DFT results

ScSiGeNbO8 [I-4m2]; DFT (LDA); alloy formation enthalpy from the I-4m2 parent compounds ScSi2NbO8 and ScGe2NbO8 6.724 meV/atom; reciprocal of the direction-averaged inverse hole effective mass 2.872 m_e; GH 95.72 GPa; polycrystalline Young's modulus (Hill) 251.9 GPa; C11 399.6 GPa; C12 95.79 GPa